Computed values

When Mg7Pt2C (No. 139) is calculated with r2SCAN meta-GGA, the solar absorptance α_s (flat surface) is 24 %, the Q_LSP (−ε′/ε″) at 532 nm is 1.42, the spectral reflectance at 532 nm is 76 % and the visible light transmittance of a film 10 nm thick is 24 %.
When W4TcSiB2 (No. 140) is calculated with r2SCAN meta-GGA, the solar absorptance α_s (flat surface) is 29 %, the Q_LSP (−ε′/ε″) at 633 nm is 1.11, the spectral reflectance at 633 nm is 75 %, the visible light transmittance of a film 10 nm thick is 29 %, the reflectance difference between polarizations at 633 nm is 15 points and the ω_p,mid/ω_p,max (principal values) is 1.